Simulation summary

crystal  system  functional  shortest Pt–Si bond length between adsorbate and surface [Å]  shortest Pt(adsorbate)–Pt(surface) bond length [Å]  shortest C–Si bond length between adsorbate and surface [Å]  shortest O–Si bond length between adsorbate and surface [Å]  longest carbon-carbon bond length in the adsorbate [Å]  longest platinum-oxygen bond length in the adsorbate [Å]
Pt(CH3C(O)CHC(CH2)O)(acac) adsorbed on Si-terminated PtSi(011) (axes b < a < c)  acac: acetylacetonate  rev-vdW-DF2  2.20  2.71  1.95  1.69  1.50  2.19